First-principles data

ordered Ga2Te2.5S0.5 (space group Cm, no. 8) by GGA-PBEsol => m_h* (harmonic average over directions) 0.266 m0, modulus of rigidity (Hill average) 12.64 GPa, Young's modulus (Voigt–Reuss–Hill average) 31.42 GPa, ω_max(Γ) of the simulation cell 337.7 1/cm, mixing enthalpy with respect to I41md Ga2S3 and I41md Ga2Te3 -7.037 meV atom⁻¹, ν_H 0.243
magnesium orthogermanate (space group Fd-3m, no. 227) by PBEsol+D3(BJ) => heat of formation -2.47 eV/atom
ordered RbAgSe0.5Te0.5 (space group P-6m2, no. 187), (10-10) biaxial strain, ε = -1% by GGA-PBEsol => strain energy 0.923 meV atom⁻¹, avg. in-plane stress (+ = tension) -0.491 GPa
Ba3P2Se8 (space group R-3m, no. 166) by GGA-PBEsol => elastic tensor component C33 68.02 GPa, elastic tensor component C44 9.89 GPa, ν_H 0.320, polycrystalline P-wave velocity 3.411 km/s, S-wave velocity of the polycrystalline material 1.755 km/s, θ_D from the mean sound velocity 192.6 K
PtTiNbSe6 (space group P3m1, no. 156) by rVV10 (remark: without LO-TO splitting) => highest Γ-point phonon frequency 279 1/cm
Cd2Si2Bi3Sb (space group C2, no. 5) by HSE => heat of formation 0.15 eV/atom
AlIn2PSb2 (space group I-4m2, no. 119) by GGA-PBEsol => elastic tensor component C33 77.38 GPa, elastic tensor component C44 33.71 GPa, ν_H 0.286, estimated Vickers hardness (empirical correlation) 3.986 GPa, polycrystalline P-wave velocity 4.211 km/s, S-wave velocity of the polycrystalline material 2.305 km/s
Cu2Ti (space group Fd-3m, no. 227) by HSEsol => theoretical energy gap 0.00 eV
ordered MgAl0.5Ga1.5O4 (space group Cm, no. 8) by r²SCAN => ω_max(Γ) of the simulation cell 749.8 1/cm, mixing enthalpy with respect to Cmcm MgAl2O4 and Cmcm MgGa2O4 5.228 meV atom⁻¹
AlB4N5 (space group I-4, no. 82) by HSE06+BSE => refractive index at 589 nm including excitonic effects 2.148
ScAl2B6 (space group P6/mmm) by HSE => lowest zone-centre optic mode frequency (negative when imaginary) 232.2 1/cm
InZnTiHf (space group P4mm, no. 99) by PET-OMat-S (machine-learned potential) => bulk elastic modulus 98 GPa